{"compound": "bare Cu(111)", "system": "surface Cu atom (bonded to 9 Cu, and to C of the adsorbate; 0.1 Å above the adsorbate-free surface's top heavy atom; one of 3 alike) beside intact adsorbed ScCp3, coverage 1.14 per nm²", "method": "PBEsol ΔSCF on r²SCAN+rVV10 geometries", "remark": "its lab check passed, but had no case like this; partly dissociated, with a bond stretched by over 18%", "Cu 2p3/2 BE (vs. EF, one-point calibration to experiment) [eV]": 932.70, "copper 2p3/2 core-electron binding energy shift (ΔCEBE) from the same level in the substrate [eV]": -0.11}
{"compound": "α-cristobalite SiO2(101) with 4.9 OCH3 per nm²", "system": "O atom (in OH; bonded to H, and to C of the surface; donating an H bond to O) of reacted atomic O (turned into OH (with H from the slab, on C)), coverage 0.61 per nm²", "method": "r²SCAN ΔSCF on r²SCAN+rVV10 geometries", "remark": "its lab check passed, but had no case like this; other products may be lower", "O 1s binding energy (referenced to the vacuum level of the adsorbate-free surface, calibrated to one measured line) [eV]": 537.23, "oxygen 1s core-electron binding energy shift (ΔCEBE) from the same level in the substrate [eV]": 0.38, "initial-state part of BE(O 1s) − BE(substrate O 1s) [eV]": -0.26, "final-state term of ΔEB(O 1s) relative to the substrate peak [eV]": 0.64}
{"compound": "chromium interstitial in hydrogenated SiCN glass, 39 at.% hydrogen", "system": "charge state +2, averaged over the lowest-energy site in each cell", "method": "r²SCAN", "remark": "the glass is a bond-switching model", "Bader charge of Cr [e]": 1.26, "net magnetic moment (spin) [μB]": 4}
{"compound": "m-HfO2", "system": "defect pair of substitutional magnesium on the hafnium site and substitutional tungsten on the hafnium site, global-minimum configuration found for each charge state", "method": "r²SCAN", "remark": "the supercell may bias an open shell's anisotropy; not checked against measurements", "biaxial strain coefficient of the formation energy ((001) plane, tensile strain positive) in charge state -1, Fermi energy at the valence-band maximum [meV/%]": 77, "strain coefficient of the formation energy for uniaxial stress along [100], tension positive, charge state q = -1, EF = VBM [meV/%]": -15}
{"compound": "the aqueous equilibrium [Ce(C2H4O2)(OH)(H2O)7]³⁺ + C2H3O2⁻ ⇌ [Ce(C2H3O2)2(H2O)6]²⁺ + 2 H2O", "system": "ligand, in any protonation state: acetate", "method": "PBE0-D3(BJ)/SMD//B3LYP-D4 with no outer waters", "remark": "the same calculation in ωB97M-V/SMD missed its lab check; the method's mean absolute error on like measurements is 10.0 log units", "common logarithm of the equilibrium binding constant at 25 °C": 13.4}
{"compound": "non-crystalline In–Ga–Zn oxide with [In]:[Ga]:[Zn] = 2:3:1", "system": "In atom (bonded to 5 O; to 6 O without the defect; 2.49 Å from the defect) at an O vacancy (charge 0; the missing O was bonded to 2 In and 1 Ga; nearest metals Ga at 1.5 Å, In at 2.4 Å, In at 2.5 Å, Zn at 2.9 Å and Ga at 2.9 Å)", "method": "r²SCAN", "remark": "such values missed their lab check, which had only other elements; a learned potential made the glass", "C_Q (e²qQ/h) of ¹¹⁵In [MHz]": 144, "asymmetry parameter η of the electric field gradient tensor": 0.79}
{"compound": "C", "space_group": "Fd-3m", "system": "B on C's site next to interstitial C, in its lowest form at each charge", "method": "r²SCAN", "transition level ε(0/+) measured from the VBM [eV]": 0.63, "pressure coefficient of the (+1/0) transition level relative to the valence band maximum [meV/GPa]": 3, "pressure derivative of the (+1/0) level depth below the conduction-band minimum [meV/GPa]": 2}
{"compound": "amorphous Ga-Zn-O with Ga:Zn = 1:5", "system": "Zn atom (bonded to 4 O; 3.52 Å from the defect) at an O vacancy (charge 0; the missing O was bonded to 4 Zn; nearest metals Zn at 1.3 Å, Zn at 1.7 Å, Zn at 1.8 Å, Zn at 2.9 Å and Zn at 3.5 Å)", "method": "LAK on r²SCAN geometries", "remark": "such values missed their lab check; a learned potential made the glass; the sign means little, as η is near 1", "C_Q(⁶⁷Zn) [MHz]": -12.4}
{"compound": "an O vacancy near the interface of orthorhombic HfO2(100) on amorphous Al2O3", "system": "0.1 Å into the amorphous Al2O3 from interface 2, at a site bonded to 2 Al + 2 Hf", "method": "HISS", "remark": "one site in one model; the glass itself may hold the carrier; the same calculation in HSE06 missed its lab check", "Fermi energy, from the orthorhombic HfO2 VBM, at which charge states 0 and -1 are equally stable [eV]": 6.11, "Fermi energy, from the orthorhombic HfO2 VBM, at which charge states -1 and -2 are equally stable [eV]": 6.20}
{"compound": "MoO2I2 adsorbed on CH3-precovered Mo(321) with 7.2 CH3 per nm²", "system": "periodic surface cell of 1.11 square nanometres", "method": "r²SCAN+rVV10//rev-vdW-DF2", "remark": "the same calculation in rev-vdW-DF2 missed its lab check on clean surfaces; the layer rearranges into a higher form than its reference, and a lower one may exist; it may split as it lands; the search may have missed a lower arrangement of the layer", "change in E_ads with respect to the pristine surface (positive = less strongly bound) [eV]": 3.60}
{"compound": "monoclinic (P21/c) Hf0.75Zr0.25O2 with Ca on 6.25% of the cation sites and compensating vacancies on 3.12% of the O sites", "system": "stress-free, one quasi-random Hf23Zr7Ca2O62 cell", "method": "r²SCAN+rVV10", "remark": "not checked against measurements", "E − E_Pca2_1 [meV per formula unit]": -29.3}
{"compound": "diamond cubic Si", "space_group": "Fd-3m", "system": "W on Si's site, charge -1, 1 unpaired electron", "method": "r²SCAN", "remark": "sensitive to a small gap between the defect's levels", "radial force constant kr between W and each of its 4 nearest Si neighbours [eV/Å²]": 11.1}
{"compound": "hydroxylated wurtzite ZnO(0001), with 5.6 bridging OH per nm²", "system": "C atom (in C10H14InO4; bonded to H and 2 C; one of 2 alike) of the adsorbed product of the step O-H* + In(acac)3 → O-In(acac)2* + Hacac, coverage 0.92 per nm²", "method": "PBEsol ΔSCF on r²SCAN+rVV10 geometries", "remark": "not checked against measurements; the slab has an unscreened polarization field; the product may have lower forms", "core-level C 1s binding-energy shift (relative to C bonded to H and 2 C in gaseous In(acac)3) [eV]": -1.56}
{"compound": "amorphous HfO2 on amorphous InGa3Zn2O8", "system": "Ga atom (bonded to 2 O at 1.83 to 1.85 Å and 2 N at 1.87 to 1.99 Å; bonded to the added N; 1.0 Å into the amorphous InGa3Zn2O8 from the interface) at an O vacancy with 2 N in place of 2 O beside it (charge 0; 0.2 Å into the amorphous InGa3Zn2O8 from the interface) in a stack", "method": "HSE", "remark": "one small model of the interface; includes a wider rearrangement of the stack; atoms move off their sites", "ground-state intrinsic atomic orbital charge q_IAO of Ga [e]": 0.86}
{"compound": "an O vacancy with added S near the interface of amorphous HfO2 on amorphous In2O3", "system": "0.6 Å into the amorphous In2O3 from interface 1", "method": "HSE", "remark": "one site in one model; one charge is only metastable; the glass itself may hold the carrier; the passivant doesn't stay bonded at the defect; includes a wider rearrangement of the stack; this method missed its lab check", "+6/+4 CTL referenced to the VBM of amorphous In2O3 [eV]": 2.26}
{"compound": "wurtzite GaN with Li on 8.33% of the cation sites and Ti on 16.7% of the cation sites", "system": "stress-free, one quasi-random Ga36Ti8Li4N48 cell", "method": "r²SCAN+rVV10", "remark": "not checked against measurements", "√(C33^D/ρ) [km/s]": 7.57}